## Y4Ir2In5 (P2/m)
r2SCAN results
permittivity at 633 nm (ε1): -7.3
permittivity at 633 nm (ε2): 15

## Ba2MgIn2 (C2/m)
r2SCAN results
mean interband ε2 from 800 to 2500 nm: 24

## Zr3Zn3Ga2 (Cmcm)
r2SCAN results
volume: 17.6 Å³ per atom

## Y2ZnSnGe (Pmmn)
r2SCAN results
reflectance (450 nm): 44 %
reflectance (550 nm): 51 %
reflectance (633 nm): 52 %
reflectance (650 nm): 53 %

## CaNi (R-3m)
r2SCAN+rVV10 results
absorption of a small sphere in water (400 to 700 nm): 23 μm²/μm³
absorption of a small sphere in water (700 to 1350 nm): 10 μm²/μm³

## La3Ru4Si12 (Cmce)
r2SCAN results
plasma frequency: 1.68 eV
rms Fermi velocity: 2.78 ×10⁵ m/s
resistivity times mean free path: 50.9 ×10⁻¹⁶ Ω m²
lowest plasma frequency: 1.55 eV
highest plasma frequency: 1.76 eV
resistivity times mean free path along best axis: 46.3 ×10⁻¹⁶ Ω m²

## Ba2EuNbO6 (C2/c), 151Eu Mössbauer effect
r2SCAN results
isomer shift against EuF3 (Eu): 2.8 mm/s

## Tl3SbS3 (R3m)
HSE06 results
calculated band gap: 1.93 eV
experiment: band gap = 1.48 eV (direct)

## Sc3NiGa3 (C2/m)
r2SCAN results
electrons per atom (filled shells, Sc 3d): 1.7
band centre from the Fermi level (filled shells, Sc 3d): -1.60 eV
electrons per atom (filled shells, Ni 3d): 8.8
band centre from the Fermi level (filled shells, Ni 3d): -1.97 eV
electrons per atom (filled shells, Ga 4s): 1.2
band centre from the Fermi level (filled shells, Ga 4s): -6.52 eV

## LiZrSe2 (P-3m1)
r2SCAN results
remark: metallic, and in good metals electrons carry most of the heat
bulk over shear modulus: 1.47
longitudinal sound speed: 4.51 km/s
transverse sound speed: 2.70 km/s
mean sound speed: 2.99 km/s
Debye temperature: 326 K
minimum lattice thermal conductivity: 0.74 W/(m K)

## NaBa4P3O (I4/mcm)
HSE06 results
calculated least direct gap: 1.79 eV
calculated band gap with spin-orbit coupling: 1.47 eV

## CaGaAs (Cmcm)
r2SCAN results
mean Bader charge (Ca): 1.41 e
mean Bader charge (Ga): 0.11 e
mean Bader charge (As): -1.53 e

## Ba3Sc2AmO9 (P-3m1)
r2SCAN results
distance to the next valence band of its spin: 0.12 eV

## MgNi5P (P4/mmm)
r2SCAN results
formation energy: -0.30 eV per atom

## Mg11Cu4Zn9 (Cmmm)
r2SCAN results
reflectance (450 nm): 82 %
reflectance (550 nm): 84 %
reflectance (633 nm): 84 %
reflectance (650 nm): 83 %

## La2Pd3PtSn2 (P3m1)
r2SCAN results
interband ε2 (3 eV): 11
interband ε2 (5 eV): 8.5

## Y12Pd6Bi (Im-3)
r2SCAN results
field gradient Vzz (Bi): 0.00 ×10²¹ V/m²

## YCo2Ga3 (P6/mmm)
r2SCAN results
mean Bader charge (Y): 1.64 e
mean Bader charge (Co): -0.45 e
mean Bader charge (Ga): -0.25 e

## LiCe3S4 (Pm-3m)
HSE06 results
calculated band gap: 0.00 eV

## ScMoO4Br (C2/m)
r2SCAN results
hole mass (along b): 2.1 m_e
hole mass (along a): 6.0 m_e

## Y2CoIn (P4/mmm)
r2SCAN results
states at the Fermi level: 0.45 per eV per atom

## Zr7Co2Se2 (Imm2)
r2SCAN results
log moment slope with log volume: 25.5
hydrostatic bulk modulus: 116 GPa

## Zn2NF (Pna21)
HSE06 results
calculated band gap: 3.16 eV
experiment: Zn2NF (phase not stated): band gap = 2.8 eV

## YAgZnIn (F-43m)
r2SCAN results
nearest neighbours (Ag–In): 2.98 Å
nearest neighbours (Y–Ag): 2.98 Å
nearest neighbours (Y–Zn): 2.98 Å